Calculated properties

a shorted capacitor of polar (Pca21) Hf0.5Zr0.5O2 (111) between Ru(0001) electrodes, 6 cation planes thick, ordered alloy, hcp Ru strained to fit the film, abrupt single-domain model, polarization counted from cubic fluorite, with La in place of all the outermost cations and 1/2 O removed for each outermost cation at its top interface, polarized away from the top interface, planes counted from the interface that the polarization points away from; r2SCAN+rVV10 (remark: not checked against measurements); DOS at the Fermi level in cation layer 1 0.058 per eV per cation; DOS at the Fermi level in cation layer 2 0.0013 per eV per cation; DOS at the Fermi level in cation layer 3 8.7e-05 per eV per cation; DOS at the Fermi level in cation layer 4 0.00031 per eV per cation; DOS at the Fermi level in cation layer 5 0.0057 per eV per cation; DOS at the Fermi level in cation layer 6 0.12 per eV per cation